Calculated properties

Calculations on a surface O atom (bonded to H and Si, and to Hf of the adsorbate; donating an H bond to O; level with the adsorbate-free surface's top heavy atom) beside the adsorbed product of the step O-HfBr3* + H2S → O-HfBr2(SH)* + HBr (earlier: HfBr4 binds at O-H and loses Br as HBr) on silanol-terminated SiO2 (α-cristobalite, (101) face) with 4.9 single ≡Si–OH sites per nm² (surface coverage 0.61 nm⁻²) with r2SCAN on r2SCAN+rVV10 geometries (remark: the product may have lower forms) yield a ground-state QTAIM charge of O of -1.49 e and a net Bader charge of the core-ionized oxygen atom, core-hole charge included of -0.94 e.